Simulation summary

formula; space group; functional; remark; result
Sr2Rh4Sb3As; P-4m2; DFT-r2SCAN; -; "slope of ln(magnetic moment) vs. ln(volume) 2.29; inverse volume compressibility 104 GPa"
calcium palladium antimonide (CaPd6Sb); P4/mmm, no. 123; DFT-r2SCAN; -; "bandwidth of hyperbolic dispersion 0.00 eV; avg. Im ε_inter for λ from 800 to 2500 nm 35"
CaMn6P4; P-6m2; DFT-r2SCAN; -; "elastic shear modulus 64.6 GPa; modulus of elasticity 145 GPa; Poisson ratio (ν) 0.12; ρ_calc 5.09 g/cm^3; inverse volume compressibility 64.5 GPa; universal anisotropy index (5G_V/GR + KV/KR − 6) 0.08"
intermetallic La3AgZn2; P4/mmm, no. 123; DFT-r2SCAN; -; "elastic shear modulus 22.3 GPa; modulus of elasticity 58.5 GPa; Poisson ratio (ν) 0.31; ρ_calc 6.75 g/cm^3; inverse volume compressibility 50.7 GPa; universal anisotropy index (5G_V/GR + KV/KR − 6) 0.86"
NpCrOSe2; C2/m, no. 12; DFT-r2SCAN; -; "mean Bader basin volume V_Bader of Cr 10.3 Å³; mean Bader basin volume V_Bader of Np 19.2 Å³; mean Bader basin volume V_Bader of O 11.7 Å³; mean Bader basin volume V_Bader of Se 25.4 Å³"
intermetallic Sr2NiRhSn4; Amm2, no. 38; DFT-r2SCAN; -; "closest Ni–Sn contact distance 2.68 Å; closest Rh–Sn contact distance 2.72 Å; closest Sr–Ni contact distance 3.23 Å; closest Sr–Rh contact distance 3.24 Å"
Ti2MnCoRh2Al2; P-4m2; DFT-r2SCAN; -; formation energy -0.76 eV per atom
intermetallic FeAu8; I4/mmm, no. 139; DFT-r2SCAN; -; "orbital-resolved DOS at EF for Fe 3d (eV⁻¹ per Fe atom) 1.16; orbital-resolved DOS at EF for Au 5d (eV⁻¹ per Au atom) 0.10"
potassium praseodymium promethium oxide (K3Pr2PmO6); C2/m, no. 12; r²SCAN shifted to the HSE06 gap; 4f levels left out; "photon energy at which the direct absorption coefficient reaches 1 μm⁻¹ 5.18 eV; computed energy difference ΔE (absorption onset minus band gap) 0.07 eV; photon energy at which the direct absorption coefficient reaches 10 μm⁻¹ 5.42 eV; direct absorption coefficient at 589 nm 0.00 per μm; maximum theoretical PV efficiency for a 0.5-micrometer-thick absorber (direct absorption only) 0.0 %"
intermetallic CaCu8Zn3; P3m1, no. 156; DFT-r2SCAN; -; "mean Bader basin volume V_Bader of Ca 12.1 Å³; mean Bader basin volume V_Bader of Cu 13.7 Å³; mean Bader basin volume V_Bader of Zn 14.5 Å³"
BaTi2(P2O7)2; C2/c; r²SCAN+U; -; "Vzz(Ba) 9.92 ×10²¹ V/m²; barium electric field gradient (EFG) asymmetry parameter 0.12; size of the Ba NMR quadrupolar coupling CQ 56.6 MHz; highest-frequency Ba NQR line 28.4 MHz"
C6H4ClIO; P21/c; r²SCAN+rVV10; -; "Vzz(O) 14.3 ×10²¹ V/m²; oxygen electric field gradient (EFG) asymmetry parameter 0.80; size of the O NMR quadrupolar coupling CQ 8.88 MHz; highest-frequency O NQR line 2.43 MHz; Vzz(I) 115 ×10²¹ V/m²; iodine electric field gradient (EFG) asymmetry parameter 0.08"
zinc manganese oxide (Zn2Mn3O8); C2/m, no. 12; DFT-HSE06; -; computed direct band gap 3.10 eV
Y2Sc5Ni2; Cmce; DFT-r2SCAN; -; "mean Bader basin volume V_Bader of Y 29.8 Å³; mean Bader basin volume V_Bader of Sc 19.4 Å³; mean Bader basin volume V_Bader of Ni 24.9 Å³"
Y8C3As2; C2/m, no. 12; DFT-r2SCAN; -; "electron occupation of the 4d subshell per yttrium atom 1.9; electron occupation of the 2p subshell per carbon atom 3.4; normalized first moment of the occupied C 2p projected density of states about EF -2.14 eV; electron occupation of the 4s subshell per arsenic atom 1.5; normalized first moment of the occupied As 4s projected density of states about EF -10.93 eV; electron occupation of the 4p subshell per arsenic atom 4.0"
intermetallic La2CoCuAg; P21/m, no. 11; DFT-r2SCAN; -; V/N 23.7 Å^3/atom